Calculated properties

Within rev-vdW-DF2, the reaction Ru(acac)(CO)2* → Ru(acac)(CO)* + CO* on Ru/Si-terminated CsCl-type RuSi(110) (acac: acetylacetonate) is found to have a Ru-C bond length in the transition state (breaking bond) of 2.72 angstrom, a magnitude of the TS imaginary frequency with the slab atoms held fixed of 61 cm-1, a net Bader charge of the adsorbate at the transition state of -0.72 e and a zero-point energy contribution to the forward activation barrier of -0.01 eV.